Simulation summary

Ta6Ni16Ge7 (tantalum nickel germanide) (#225), carbon in an interstitial position
functional: DFT-r2SCAN
binding energy of an extra carbon atom to the host lattice: 2.31 eV
relaxation volume of one C interstitial: 0.7 Å3
ΔM_tot of the cell on adding one C atom: 0.00 μ_B